Simulation summary

Compound & Space group & System & Method & Remark & Result \\
\hline
HfZrO4 & Pc & Rh on Hf's site, net spin 1 μB at charge -2 and 0 μB at charge -3, in a metastable form at charge -2 & HSE06 & the host also self-traps holes; from an extrapolated curve; such barriers missed their lab check, and real ones can be far lower & height of the crossing point above the initial-state minimum in the configuration coordinate diagram, hole capture at q = -3 1.66 eV \\
HI adsorbed on Mo(110) precovered with 2.3 (Cp) per nm² & - & 1.75 nm² cell & r2SCAN+rVV10//rev-vdW-DF2 & the same calculation in rev-vdW-DF2 missed its lab check on clean surfaces & chemisorption or physisorption energy (negative if bound) -0.97 eV \\
reaction Ti(N(CH3)2)2(HCl)N* → Ti(N(CH3)2)2N* + HCl* on N/Ti-terminated TiN(100) & - & - & harmonic transition-state theory on RPBE//rev-vdW-DF2 & only an estimate, as no saddle converged; a reactant or product has no intact minimum & log10 k$_{fwd}$ (s⁻¹) at 200 °C 5.7; log10 k$_{fwd}$ (s⁻¹) at 300 °C 6.7; log10 k$_{fwd}$ (s⁻¹) at 400 °C 7.4 \\
hexagonal La2O3 & P-3m1 & Cu on La's site, charge +1, spin 1/2, about C1 symmetry, nucleus: La with 7 O at 2.33 to 2.81 Å, 2.81 Å from the atom with the most spin & DD-PBE0 on HSE06 geometries & a lower, rearranged state exists; the isotropic part lacks core polarization & ¹³⁹La Fermi contact hyperfine coupling -12.5 MHz; lanthanum-139 axial hyperfine parameter b (with A∥ = a + 2b) -0.80 MHz \\
SiH$_4$_ad on the Si termination of tetragonal WSi$_2$(112) already bearing W adatoms at an areal density of 18.5 nm⁻² & - & periodic surface cell of 1.24 square nanometres & r2SCAN+rVV10//rev-vdW-DF2 & the same calculation in rev-vdW-DF2 missed its lab check on clean surfaces; an adsorbed state may be short-lived; it may split as it lands; the layer is metastable & chemisorption or physisorption energy (negative if bound) -3.08 eV \\
amorphous In-Zn oxide (In:Zn = 5:1) & - & O atom (bonded to 4 In; 3.28 Å from the defect) at an O vacancy (charge +2; the missing O was bonded to 3 In and 1 Zn; nearest metals In at 2.2 Å, In at 2.3 Å, Zn at 2.7 Å, In at 2.7 Å and In at 3.4 Å) & r2SCAN & not checked against measurements; a learned potential made the glass; without the cell's charged background, about 0.2 eV higher per unit of positive charge; with the core hole its sign may differ & initial-state O 1s binding energy relative to the average for oxygen in the defect-free film 0.35 eV; O 1s binding energy shift without final-state effects, relative to the same atom in the absence of the defect -0.08 eV \\
antimony-doped In$_2$O$_3$ (Ia-3) containing 4.8×10²⁰ cm⁻³ of substitutional Sb_In (1.56% of that sublattice) & - & ordered array of neutral impurities, 6 nearest-neighbor O, pure host's r2SCAN lattice, spin-orbit coupling neglected & TASK on r2SCAN geometries & the same calculation in HSE06 missed its lab check & computed doping-induced band gap change between the host-like band edges -0.141 eV \\
amorphous oxide of In and Zn in the atomic ratio 2:1 & - & O atom (bonded to 2 In and 1 Zn; to 3 In and 1 Zn without the defect; 2.86 Å from the defect) at an O vacancy (charge +2; the missing O was bonded to 3 In; nearest metals In at 2.0 Å, In at 2.3 Å, Zn at 3.3 Å, In at 3.3 Å and In at 3.6 Å) & r2SCAN & such values missed their lab check; a learned potential made the glass; the structure isn't a minimum in HSE06; includes a lasting rearrangement of the glass; the sign means little, as η is near 1 & ¹⁷O quadrupole coupling constant (C_Q) 3.46 MHz; electric field gradient asymmetry parameter 0.96 \\